Simulation summary

| Crystal | Space group | Theory | Remark | Lowest q = 0 optical phonon frequency ν_opt (minus sign if imaginary) [cm^-1] |
|---|---|---|---|---|
| GaLiY | C2/m | SevenNet-0 (machine-learned potential) | doubtful: it relaxed to a cell whose proportions differ from the given one's by over 8% | 72.35 |